DFT results

Ti₂CGe MAX phase (P6₃/mmc, hexagonal), substitutional Mo impurity at the Ti site, 1 in 16 | PET-OMAD-S (machine-learned potential) | energy of substitution: 1.09 eV
ordered Sn₀.₅Ge₀.₅S₀.₅Te₀.₅ (R3m, rhombohedral), substitutional In impurity at the Ge site, 1 in 7 | rev-vdW-DF2 (remark: doubtful) | energy of substitution: -0.02 eV
sodium molybdate (I4₁/amd, tetragonal), substitutional F impurity at the O site, 1 in 16 | DFT (PBE) (remark: doubtful: it includes the strain energy of another functional's geometry) | energy of substitution: 0.66 eV
Ga₂AlN₃ (P3m1, trigonal), substitutional O impurity at the N site (next to 4 Ga), under +4.5% of biaxial strain in the (0001) plane ({111} on the underlying cubic axes), 1 in 12 | DFT (PBE) (remark: doubtful: it includes the strain energy of another functional's geometry) | energy of substitution: -1.16 eV
Mg₂ZnO₃ (P-3m1, trigonal), substitutional Cd impurity at the Zn site, 1 in 6 | vdW-DF-C09 (remark: doubtful: it includes the strain energy of another functional's geometry) | energy of substitution: 1.13 eV
GeSiCSn (P3m1, trigonal), substitutional Sb impurity at the Sn site, 1 in 9 | PBE+D3(BJ) (remark: doubtful: it includes the strain energy of another functional's geometry) | energy of substitution: 1.38 eV
Th₅Bi₃ (P6₃/mcm, hexagonal), substitutional La impurity at the Th site (8-fold site), 1 in 20 | MACE-MPA-0 (machine-learned potential) | energy of substitution: -0.31 eV
HfTa₂C₃ (C2/m, monoclinic), substitutional Nb impurity at the Ta site, 1 in 10 | DFT (PBE) | energy of substitution: 0.12 eV
HfSiC₂ (R3m, rhombohedral), substitutional Y impurity at the Hf site, under +2.25% of biaxial strain in the (0001) plane (on the ordered crystal's own axes), 1 in 7 | DFT (PBE) | energy of substitution: 1.91 eV
ordered In₁.₅Al₀.₅O₃ (R3, rhombohedral), substitutional Zr impurity at the Al site, 1 in 4 | DFT (PBEsol) (remark: doubtful: it includes the strain energy of another functional's geometry) | energy of substitution: -0.71 eV
Zn2SSe (P-4m2), P substituting for Se, under -0.8% of biaxial strain in the (001) plane, 1 in 8 | DFT (PBEsol) | energy of substitution: 1.89 eV
Au (Im-3m), Mn substituting for Au, 1 in 32 | DFT (PBEsol) | energy of substitution: 2.04 eV
epsilon-tungsten semicarbide, substitutional B impurity at the C site (site 1 of 2), 1 in 9 | DFT (PBEsol) (remark: doubtful: it includes the strain energy of another functional's geometry) | energy of substitution: 0.01 eV
niobium phosphide (I4₁md, tetragonal), substitutional W impurity at the Nb site, 1 in 18 | AM05 (remark: doubtful: it includes the strain energy of another functional's geometry) | energy of substitution: 1.06 eV
B20 NiSi (P213), Sb substituting for Si, 1 in 16 | PET-MAD-S 1.6 (machine-learned potential) | energy of substitution: 2.09 eV
cinnabar mercuric telluride, substitutional As impurity at the Te site, 1 in 12 | DFT (r2SCAN) | energy of substitution: 1.05 eV